Simulation summary

Q: What does GGA-PBE give for monoclinic ordered ZnS0.5Se0.5 (Cm) (remark: doubtful: it includes the strain energy of another functional's geometry)?
A: The E_form is -0.7 eV atom⁻¹.

Q: What does PET-OMat-S (machine-learned potential) give for cubic Mo3Ag (Pm-3n)?
A: The cell volume per atom is 16 Å^3/atom.

Task: estimate the GGA-PBEsol result for TiAu2 (I4/mmm).
Answer: N(E) within ~0.2 eV of EF 0.607 states/eV per atom, ⟨vF⟩ 2.049 10⁵ m/s, spin polarisation near the Fermi level 31.93 % and largest atomic spin magnetic moment 0.227 Bohr magnetons

Task: estimate the LDA result for trigonal ordered Hg0.5Zn0.5Se (P3m1) (remark: doubtful).
Answer: modulus of rigidity (Hill average) 19.69 GPa, E_VRH 53.37 GPa, C11 83.92 GPa, C12 50.09 GPa, C13 43.62 GPa and C33 115.4 GPa

Q: What does r²SCAN+D4 give for a sheet of InGaSSe (-1.5% in-plane biaxial strain)?
A: The calculated minimum direct energy gap is 1.798 eV.

Q: What does LDA give for tetragonal NbWO5 (I4mm)?
A: The N(E) within ~0.2 eV of EF is 0.270 states/eV per atom.

Task: estimate the PET-MAD-S 1.6 (machine-learned potential) result for orthorhombic SrPbGeO4 (P212121) (+2.25% (010) biaxial strain, out-of-plane dimension fixed).
Answer: strain energy 7.725 meV atom⁻¹ and mean in-plane stress (negative in compression) 3.305 GPa

Q: What does r²SCAN give for TiCoNiAl (P4mm) (remark: doubtful: it includes the strain energy of another functional's geometry)?
A: The E_form is -0.5 eV atom⁻¹.

Q: What does r²SCAN give for monoclinic ordered Sn0.5Ge0.5S (Cm) ((001)-plane biaxial strain: +1.5%) (remark: doubtful: it relaxed to a cell whose proportions differ from the given one's by over 8%)?
A: The cell volume per atom is 24 Å^3/atom.

Task: estimate the GGA-PBEsol result for tetragonal ordered Zr0.5Ti0.5O2 (P-4m2) (external pressure of 6 GPa).
Answer: cell volume per atom 10 Å^3/atom

Q: What does GLLB-SC give for trigonal InGaPAs (P3m1) (under uniaxial strain of -2% in the [0001] direction)?
A: The calculated minimum direct energy gap is 0.648 eV.

Task: estimate the GGA-PBEsol result for orthorhombic LaTiO3 (Pnma) (+1.5% biaxial strain in the (001) plane, other dimensions held) (remark: doubtful: the average over energy may be far from the value at the Fermi level itself, and can even change the other way).
Answer: N(E) within ~0.4 eV of EF 0.451 states/eV per atom